Simulation summary

When Pt substituting for Au (14-fold site) in tetragonal Ca4Au3Sb (calcium gold antimonide) (#139) (substituted fraction x = 1/12) is calculated with r2SCAN+rVV10 (remark: doubtful), the D(E) averaged from about 0.4 eV below to about 0.4 eV above E_F is 0.420 states/eV per atom.
We ran r2SCAN+SOC on a neutral Bi-site vacancy in hexagonal Rh6B2Sn3Bi2 (#189) (26-atom simulation cell) and found that its D(E) averaged from about 0.4 eV below to about 0.4 eV above E_F is 0.379 states/eV per atom.
We ran r2SCAN+SOC on Cu substituting for Zn in tetragonal MgAgZn2Se4 (magnesium silver zinc selenide) (#121) (substituted fraction x = 1/8) and found that its D(E) averaged from about 0.4 eV below to about 0.4 eV above E_F is 0.530 states/eV per atom.
When Ga substituting for Ta in α-Ta2C (16.7% Ga-doped) is calculated with DFT-r2SCAN, the D(E) averaged from about 0.4 eV below to about 0.4 eV above E_F is 0.353 states/eV per atom.